Simulation summary

r2SCAN run on AuCu3-type LaTl3 finished: magnetic moment = 0.0 μB per atom
r2SCAN run on Pd2PbSb in P-6m2 finished: magnetic moment = 0.0 μB per atom
r2SCAN run on orthorhombic calcium iridium silicide Ca2Ir2Si in Immm finished: magnetic moment = 0.0 μB per atom
r2SCAN+D3 run on trigonal copper scandium sulfide CuScS2 in P3m1 finished: magnetic moment = 0.0 μB per atom
PBE run on Rh2As in Pnma finished: magnetic moment = 0.0 μB per atom
r2SCAN+rVV10 run on tetragonal silver scandium aluminum selenide Ag2ScAlSe4 in I-4 finished: magnetic moment = 0.0 μB per atom
HSE06 run on ThCr2Si2-type BaP2Zn2 finished: magnetic moment = 0.0 μB per atom
r2SCAN+U+rVV10 run on monoclinic bismuth manganese gallium oxide Bi2MnGaO6 in C2/c (remark: the magnetic order is undecided) finished: magnetic moment = 0.4 μB per atom
r2SCAN run on cubic PSn finished: magnetic moment = 0.0 μB per atom
r2SCAN run on trigonal Li2PS3 in P-31m finished: magnetic moment = 0.0 μB per atom
r2SCAN+U run on V2OF5 in Ima2 finished: magnetic moment = 0.4 μB per atom
r2SCAN run on orthorhombic AgCl3Co2Se in P222_1 finished: magnetic moment = 0.0 μB per atom
r2SCAN run on triclinic H5LiO6Te in P1 finished: magnetic moment = 0.0 μB per atom
r2SCAN run on Hf5Be2P in I4/mcm finished: magnetic moment = 0.5 μB per atom
r2SCAN+rVV10 run on tetragonal lithium barium nitride LiBaN in I4/mmm finished: magnetic moment = 0.0 μB per atom
PBE+U run on CsV2F6 in Imma finished: magnetic moment = 0.6 μB per atom
PBE run on hexagonal lithium manganese germanide LiMn6Ge6 in P6/mmm finished: magnetic moment = 1.0 μB per atom
r2SCAN run on triclinic copper magnesium nickel oxide CuMg3Ni3O8 in P-1 (remark: the magnetic order is undecided) finished: magnetic moment = 0.2 μB per atom
r2SCAN+rVV10 run on NaEu2BiO6 in R3 finished: magnetic moment = 1.2 μB per atom
r2SCAN+rVV10 run on rhombohedral HORb in R3m finished: magnetic moment = 0.0 μB per atom
r2SCAN run on Ba2ScOsO6 in Cmcm finished: magnetic moment = 0.3 μB per atom
HSE06 run on orthorhombic AlDyO3 (remark: 4f moments left out) finished: magnetic moment = 0.0 μB per atom
r2SCAN run on tetragonal Ge2N4Sn in I-4 finished: magnetic moment = 0.0 μB per atom
r2SCAN run on cubic scandium rhodium silicide ScRh2Si in Fm-3m finished: magnetic moment = 0.2 μB per atom